First-principles data

According to r2SCAN+rVV10, Rb5Br4Cl in I4/mmm has a volume of 39.2 Å^3/atom. According to DFT-r2SCAN, tetragonal DyNi4P2 in P42/mnm has a volume of 12.7 Å^3/atom. According to r2SCAN+rVV10, monoclinic Sr2PtBi2 in C2/m has a volume of 30.0 Å^3/atom. At the DFT-r2SCAN level, monoclinic Li5Mg7 in C2/m shows a volume of 20.9 Å^3/atom. According to r2SCAN+rVV10, C4H6CuO5 in Pmn21 has a volume of 8.7 Å^3/atom. At the r2SCAN+rVV10 level, InCSO3F3 in P-1 shows a volume of 15.5 Å^3/atom. At the DFT-r2SCAN level, orthorhombic Ni6Cu5Al in Immm shows a volume of 11.0 Å^3/atom. At the DFT-r2SCAN level, monoclinic Li3Pu2TiS6 in C2/m shows a volume of 20.0 Å^3/atom.